Simulation summary

the Bethe-Salpeter equation for an X-ray absorption spectrum (on r2SCAN's bands) gives NOBrF₆ (space group R3) a N K-edge XANES first-peak cross section (BSE) of 17.315 Mb.
the Bethe-Salpeter equation for an X-ray absorption spectrum (on r2SCAN's bands) gives H₃F₆N (space group P1) (element: N) a N K-edge XANES first-peak cross section (BSE) of 24.464 Mb.
the Bethe-Salpeter equation for an X-ray absorption spectrum (on r2SCAN's bands) gives NH₃OF₄ (space group P1) a N K-edge XANES first-peak cross section (BSE) of 17.404 Mb.
the Bethe-Salpeter equation for an X-ray absorption spectrum (on r2SCAN's bands) predicts that Be2(NO2)F5 (space group C2) has a N K-edge XANES first-peak cross section (BSE) of 15.181 Mb.